First-principles data

Calculations on Ba8Bi3AsSe2 (space group P1) with r²SCAN yield a modulus of rigidity (G) of 16 GPa and a modulus of elasticity in tension of 40 GPa. Calculations on Ba3Al2As4 (space group C2/c) with r²SCAN+rVV10 yield a modulus of rigidity (G) of 19 GPa and a modulus of elasticity in tension of 49 GPa. Calculations on MgCo4ZnB4 (space group P2/c) with r²SCAN yield a modulus of rigidity (G) of 88 GPa and a modulus of elasticity in tension of 219 GPa. With r²SCAN, we obtain for Hf6BiN2 (space group C2221) a modulus of rigidity (G) of 89 GPa and a modulus of elasticity in tension of 224 GPa. With r²SCAN+rVV10, we obtain for Y2ON (space group I41/amd) a modulus of rigidity (G) of 118 GPa and a modulus of elasticity in tension of 287 GPa. Calculations on GdMg3N3 (space group P63/mmc) with r²SCAN yield a modulus of rigidity (G) of 92 GPa and a modulus of elasticity in tension of 222 GPa. With r²SCAN, we obtain for BaB4O7 (barium tetraborate) (space group Pmn21) a modulus of rigidity (G) of 129 GPa and a modulus of elasticity in tension of 308 GPa. With r²SCAN, we obtain for Nb5Sb4 (space group I4/m) a modulus of rigidity (G) of 51 GPa and a modulus of elasticity in tension of 132 GPa. With r²SCAN+U, we obtain for LaBe3CoAlO7 (space group P31c) a modulus of rigidity (G) of 77 GPa and a modulus of elasticity in tension of 198 GPa. With r²SCAN+U, we obtain for Ni7CrNb16O48 (space group C2) a modulus of rigidity (G) of 75 GPa and a modulus of elasticity in tension of 194 GPa. With r²SCAN+rVV10, we obtain for Hg2Cd5Zn2Te3Se6 (space group P1) a modulus of rigidity (G) of 16 GPa and a modulus of elasticity in tension of 44 GPa. Calculations on Ru8Te13S3 (space group R3) with r²SCAN+rVV10 yield a modulus of rigidity (G) of 87 GPa and a modulus of elasticity in tension of 214 GPa. Calculations on Y2Pd5Si2 (space group P4/mmm) with r²SCAN yield a modulus of rigidity (G) of 58 GPa and a modulus of elasticity in tension of 153 GPa. Calculations on FrAc2SbTe2 (space group P-3m1) with r²SCAN+D4 yield a modulus of rigidity (G) of 18 GPa and a modulus of elasticity in tension of 46 GPa. Calculations on GaTeI (space group Pbca) with r²SCAN yield a modulus of rigidity (G) of 8 GPa and a modulus of elasticity in tension of 20 GPa. Calculations on Tl2Mg3Te4 (space group P-3m1) with r²SCAN+rVV10 yield a modulus of rigidity (G) of 18 GPa and a modulus of elasticity in tension of 45 GPa. Calculations on SrDy3Si4 (space group Pmmn) with r²SCAN+rVV10 yield a modulus of rigidity (G) of 57 GPa and a modulus of elasticity in tension of 136 GPa. With r²SCAN, we obtain for Co2NiAl3 (space group P-3m1) a modulus of rigidity (G) of 113 GPa and a modulus of elasticity in tension of 280 GPa. Calculations on VSbO5 (space group P212121) with r²SCAN+rVV10 yield a modulus of rigidity (G) of 33 GPa and a modulus of elasticity in tension of 81 GPa. Calculations on Rh4Pd2Be5 (space group I4/mmm) with r²SCAN yield a modulus of rigidity (G) of 108 GPa and a modulus of elasticity in tension of 278 GPa. With r²SCAN+U, we obtain for Bi4Fe8O19 (space group P2/m) a modulus of rigidity (G) of 50 GPa and a modulus of elasticity in tension of 128 GPa. Calculations on Cs2(SH)(SeH) (space group P4/m) with r²SCAN+rVV10 yield a modulus of rigidity (G) of 11 GPa and a modulus of elasticity in tension of 27 GPa. With r²SCAN, we obtain for PdO2 (palladium dioxide) (space group P63mc) a modulus of rigidity (G) of 41 GPa and a modulus of elasticity in tension of 100 GPa. Calculations on Mo3Se2S20 (space group P1) with r²SCAN+rVV10 yield a modulus of rigidity (G) of 11 GPa and a modulus of elasticity in tension of 29 GPa. With r²SCAN, we obtain for LuAl4 (space group Imma) a modulus of rigidity (G) of 58 GPa and a modulus of elasticity in tension of 143 GPa. With r²SCAN+rVV10, we obtain for RbSrCl3 (space group R-3) a modulus of rigidity (G) of 5 GPa and a modulus of elasticity in tension of 14 GPa. With r²SCAN, we obtain for beta-lithium boron nitride a modulus of rigidity (G) of 37 GPa and a modulus of elasticity in tension of 94 GPa. With r²SCAN+U, we obtain for Ba7BiCu4Ir4O24 (space group P-4) a modulus of rigidity (G) of 53 GPa and a modulus of elasticity in tension of 137 GPa. With r²SCAN, we obtain for Ni9CdInSnN3 (space group Amm2) a modulus of rigidity (G) of 69 GPa and a modulus of elasticity in tension of 186 GPa. Calculations on Y2BiSb (space group P4/mmm) with r²SCAN yield a modulus of rigidity (G) of 38 GPa and a modulus of elasticity in tension of 95 GPa. Calculations on La2Ta2C3 (space group C2/m) with r²SCAN yield a modulus of rigidity (G) of 48 GPa and a modulus of elasticity in tension of 129 GPa. With r²SCAN, we obtain for Na8Ba3SrMg4(PO4)8 (space group P-3) a modulus of rigidity (G) of 52 GPa and a modulus of elasticity in tension of 131 GPa.